Simulation summary

With DFT-PBE, we obtain for tetragonal Hf2Ir2Zn (space group #127) a mass density of 14.57 g/cm³, an energy above the convex hull of competing phases of 126 meV atom⁻¹, an energy of cohesion of 6.36 eV atom⁻¹ and a density of states at the Fermi level of 0.71 per eV per atom.
Calculations on CaFe2Se4 (space group P4/nbm) with DFT-r2SCAN yield a calculated band-gap energy of 1.19 eV.